HfSnPtS2Se4 (space group Cm) | LDA (remark: doubtful: it includes the strain energy of another functional's geometry) | excess enthalpy over a mechanical mixture of Cm Sn2PtS2Se4 and Cm Hf2PtS2Se4 9.961 meV atom⁻¹